Computed values

Within AM05, Ca3LuNP2 in Immm, no. 71 is found to have a theoretical band gap Eg of 0.28 eV.
MgRh2S4 in Fd-3m, no. 227 (lattice fixed to that of MnRh2S4) was studied in PBEsol+DMFT, where its maximum dynamically screened moment of a d shell in the paramagnetic state equals 0.000 μ_B and its largest instantaneous d-electron local moment equals 1.153 μ_B.
Within CAM-B3LYP, Cs2PdSe2 in Immm, no. 71 is found to have a theoretical band gap Eg of 4.79 eV.
Within SevenNet-l3i5 (machine-learned potential), Hf3VCo4 in P4/mmm, no. 123 (-2% (001) biaxial strain) is found to have a volume of 14.8 A^3/atom.
ScCu2O4 in I4_1/a, no. 88 was studied in r2SCAN, where its near-Fermi-level density of states (DOS, window half-width ≈ 0.4 eV) equals 0.257 states/eV per atom, its DOS spin polarization near EF equals 87.65 % and its largest on-site spin moment equals 0.316 μ_B.
Within MS1, Y3TiO6 in R3, no. 146 is found to have a largest on-site spin moment of 0.847 μ_B.
Hf4Ru5Li in P4/mmm, no. 123 was studied in MACE-MPA-0 (machine-learned potential), where its volume equals 16.3 A^3/atom.
Ge2PN3 in P2_1, no. 4 was studied in revTPSS, where its theoretical band gap Eg equals 0.92 eV.
RbHg2GaTe4 in I222, no. 23 was studied in r2SCAN, where its calculated density equals 5.829 g/cc, its nearest-neighbor distance averaged over all atoms equals 2.800 Å, its a equals 7.252 Å, its b-axis lattice constant equals 8.854 Å, its unit-cell edge length c equals 9.465 Å and its ⟨d⟩ from the Ga site to its 4 NNs equals 2.641 Å.
CaAgAsS4 in C2, no. 5 was studied in B1WC (remark: doubtful: the cells may differ in a second way, such as a distortion that only some of them made, so their differences needn't come from the stated change), where its theoretical band gap Eg equals 2.07 eV.
face-centered cubic Rh (+2.4% uniaxial strain parallel to [111]) was studied in HSE06, where its near-Fermi-level density of states (DOS, window half-width ≈ 0.2 eV) equals 0.899 states/eV per atom, its average Fermi velocity equals 7.894 10⁵ m/s, its strain energy per atom equals 11.06 meV atom⁻¹ and its uniaxial tensile stress (negative in compression) equals 10.84 GPa.
Within PBEsol, Ag3TlZrS4 in P-43m, no. 215 (+0.5% (001) biaxial strain) is found to have a volume of 26.1 A^3/atom.
AuInS2 in Pna2_1, no. 33 was studied in PBEsol (remark: doubtful), where its direction-averaged hole mass mh (harmonic mean) equals 0.948 m_0.
ordered Si1.5Ge0.5C3 in Cm, no. 8 (+2.4% uniaxial strain parallel to [100]) was studied in GFN1-xTB (tight binding), where its theoretical direct gap Eg,dir equals 1.470 eV.
Be5Fe in F-43m, no. 216 (-3% uniaxial strain parallel to [001]) was studied in PBEsol, where its near-Fermi-level density of states (DOS, window half-width ≈ 0.2 eV) equals 0.532 states/eV per atom, its DOS spin polarization near EF equals -51.61 %, its largest on-site spin moment equals 1.248 μ_B, its magnetocrystalline anisotropy energy (positive for an easy axis) equals -0.021 meV atom⁻¹, its magnetocrystalline anisotropy energy density (positive for an easy axis) equals -0.426 MJ/m³ and its orbital magnetic moment μL of the most magnetic species equals 0.083 μ_B.
Fr3RbCu4 in Pmmm, no. 47 (-0.5% (001) biaxial strain) was studied in r2SCAN, where its maximum distance from Cu to its first-shell neighbors equals 4.407 Å.
Within SevenNet-0 (machine-learned potential), ordered Rb0.8Cs0.2H in R-3m, no. 166 is found to have a volume of 29.1 A^3/atom.
Within r2SCAN, Cu2HgTiS4 in I-42m, no. 121 (+2.25% uniaxial strain parallel to [100]) is found to have a strain energy per atom of 1.191 meV atom⁻¹ and a uniaxial tensile stress (negative in compression) of 0.894 GPa.
Mg2Co2Ga3 in C2/m, no. 12 (+1% (001) biaxial strain) was studied in PET-OMat-S (machine-learned potential), where its strain energy per atom equals 1.019 meV atom⁻¹ and its mean biaxial stress (tension positive) equals 1.004 GPa.
Experimentally, MnTe2 (pyrite, Pa-3) has an ordered moment of 5 μB (for Mn). Within HSE06, MnTe2 in Pnnm is found to have a largest on-site spin moment of 3.598 μ_B.
Hf3Zr3GeSi2 in P-62m, no. 189 was studied in PBEsol, where its frequency of the lowest Γ-point optical mode (negative values denote imaginary frequencies) equals 99.08 cm-1.
Within N12-SX, B4NPAs2 in P-4m2 is found to have a theoretical direct gap Eg,dir of 1.272 eV and an optical transition energy (median) of 7.343 eV.
Rb3NbSe3Te in Cc, no. 9 was studied in DD-RSH-CAM, where its theoretical band gap Eg equals 3.28 eV.
Within HSE06, NaHg2GaO4 in I-42m, no. 121 is found to have a volume of 15.4 A^3/atom.